Computed values

Crystal & Case & Theory & Remark & Result \\
\hline
Hf(MeCp)2Me(OMe) adsorbed on amorphous SiO2 with 4.1 OH per nm² & coverage 0.69 per nm², intact & ωB97M-V//r2SCAN+rVV10 & the same calculation in r2SCAN+rVV10 missed its lab check; one small patch, and a learned potential made the glass; the surface is metastable, as it has a lower form & adsorption energy (negative if bound) -1.59 eV \\
the gas-phase reaction CHBr3 → CHBr2 + Br & - & a collision-limit estimate on ωB97M(2)//PBE0-D3(BJ) & not checked against measurements & log10 of an upper bound on the high-pressure rate constant in s⁻¹ (200 °C) -10.4; log10 of an upper bound on the high-pressure rate constant in s⁻¹ (300 °C) -5.5; log10 of an upper bound on the high-pressure rate constant in s⁻¹ (400 °C) -2.1 \\
reaction Al(N(CH3)2)3* + Ti(N(CH3)2)2Cl2* → Al(N(CH3)2)3Cl* + Ti(N(CH3)2)2Cl* on Al-terminated γ-TiAl(110) & - & harmonic transition-state theory on rev-vdW-DF2 & this method missed its lab check on barriers & log10 of the forward rate constant in s⁻¹ (200 °C, per site at unit coverages) -3.7; log10 of the forward rate constant in s⁻¹ (300 °C, per site at unit coverages) -0.7; log10 of the forward rate constant in s⁻¹ (400 °C, per site at unit coverages) 1.4; log10 of the backward rate constant in s⁻¹ (300 °C, per site at unit coverages) 0.1 \\
neutral In atom interacting with a neutral Au atom in vacuum & lowest electronic state found, head-on collision, by centre-of-mass energy & scalar-relativistic PBE0 & not checked against measurements & distance of closest approach (at 1000 eV) 0.758 Å; distance of closest approach (at 3000 eV) 0.558 Å \\
amorphous In-Ga oxide (In:Ga = 1:2) & Ga atom (bonded to 4 O at 1.84 to 1.89 Å), defect-free, quenched sample 1 & r2SCAN with semicore states & such values missed their lab check; a learned potential made the glass & quadrupole coupling C_Q of ⁷¹Ga -20.7 MHz \\
noncentrosymmetric orthorhombic Pca2₁ polymorph of HfO$_2$ & (101) film at -2% biaxial strain & LDA & not checked against measurements & mean static permittivity (at fixed strain) 20.2; static permittivity normal to the film (at fixed strain) 20.5; mean optical permittivity 5.18; static permittivity along the long axis a (at fixed strain) 18.5; static permittivity along b (at fixed strain) 21.3; static permittivity along the polar axis c (at fixed strain) 20.7 \\
In-Ga-Zn oxide (amorphous, 3:1:2 metal atomic ratio) & O atom (bonded to 3 In; 3.33 Å from the defect) at interstitial H (charge +1; as a hydroxyl; nearest metals In at 2.6 Å, In at 2.7 Å, Ga at 2.9 Å, In at 3.0 Å and Ga at 3.1 Å) & r²SCAN & such values missed their lab check; a learned potential made the glass & quadrupole coupling C_Q of ¹⁷O 6.18 MHz; field-gradient asymmetry η 0.42 \\
amorphous form of InGaZnO$_4$ & O atom (neighbours Ga at 1.91 Å (which has 5 O), In at 2.10 Å (5 O), In at 2.17 Å (6 O); 2.4 Å from the defect) at an O vacancy holding one H (charge +1; as H on metal; the missing O was bonded to 1 In and 3 Ga; nearest metals Ga at 2.0 Å, Ga at 2.3 Å, Ga at 2.4 Å, In at 2.5 Å and Ga at 3.7 Å) & r²SCAN & not checked against measurements; a learned potential made the glass; without the cell's charged background, about 0.2 eV higher per unit of positive charge; with the core hole its sign may differ & initial-state O 1s binding-energy shift (relative to its element's mean in the defect-free film) -0.16 eV; initial-state O 1s binding-energy shift (relative to the same atom without the defect) 0.46 eV \\
Si(SiH$_3$)F$_2$-SiH$_3$ + ClO⁻ reaction in water (Si–Si bond oxidation, silicon cluster model) & 3 further explicit waters, etchant at 1 mol/L, multistep oxidation & r2SCAN-D4/SMD//B3LYP-D4 & this method missed its lab check; the change with temperature is unreliable; rough, as its top isn't a saddle & log10 of the Eyring rate per bond in s⁻¹ (80 °C, 1 mol/L of etchant) 6.0 \\
clean Ru(0001) & full inhibitor layer of C6H6 (bound by C6H6 → C6H6*), 1.57 nm² cell, 2.5 molecules per nm² & transition-state theory on optB88-vdW//r2SCAN+rVV10 & r2SCAN+rVV10 missed its lab check on layers' densities and losses & log10 of the rate constant of molecular desorption in s⁻¹ (150 °C) -1.5; log10 of the rate constant of molecular desorption in s⁻¹ (250 °C) 2.0; log10 of the rate constant of molecular desorption in s⁻¹ (350 °C) 4.4; log10 of the rate constant of molecular desorption in s⁻¹ (450 °C) 6.1 \\
reaction Al(C2H5)3* → Al(C2H5)2* + C2H5* on Al/Ni-terminated NiAl(110) precovered with 3.2 C2H5 per nm² & 0.94 nm² cell & rev-vdW-DF2 & this method missed its lab check on clean surfaces' barriers; the saddle has no imaginary mode on a rigid slab & activation barrier from the adsorbed reactant 0.15 eV; energy of the transition state relative to the gas-phase reactant -0.85 eV; energy of the transition state less that on the clean surface, both relative to the gas 0.13 eV \\
the gas-phase dissociative ionization e⁻ + IrCp(C2H4)2 → Ir(C2H4)2⁺ + Cp + 2 e⁻ & - & r2SCAN-D4//ωB97X-D3(BJ) & not checked against measurements; a ground state's spin is unsure & thermochemical threshold energy at 0 K 11.04 eV \\
pristine β-Si$_3$N$_4$(0001) & band of the twist of CH2 bonded to C and N (mixed with the wag of CH2 bonded to C and N; the higher in wavenumber of 2 such; 3 modes per cell) at the reacting site after the step Hf(NEtMe)4 → Hf(NEtMe)3* + NEtMe*, 1.5 nm² cell & PBEsol & such values missed their lab check in r2SCAN+rVV10; the product may have lower forms & harmonic wavenumber (intensity-weighted mean) 1278 cm-1 \\
In dangling bond (back-bonded to two P and one O) near the Al$_2$O$_3$/In-terminated InP(001) interface & 0.4 Å into the InP from interface 2, the lower cation-terminated (001) face of InP against Al2O3, total charge 0, reaction: In• + H2O → In-OH + H & r²SCAN & one path at one site in one model; the released atom ends up bonded, not free; the products have a lower arrangement; not checked against measurements & energy of the final state relative to the neutral dangling bond alone and H2O in the gas 0.37 eV \\
the gas-phase dissociative ionization e⁻ + FeCl(CO)4 → FeCl(CO)3 + CO⁺ + 2 e⁻ & - & ωB97M-V//ωB97X-D3(BJ) & not checked against measurements; a ground state's spin is unsure & thermochemical threshold energy at 0 K 15.07 eV \\
[1$\bar{1}$0] asymmetric tilt boundary Σ3(774)/(558) in BCC Ta & - & r²SCAN & this method missed its lab check; may depend on the cell's size & grain boundary energy 1.319 J/m²; excess volume per area 0.15 Å \\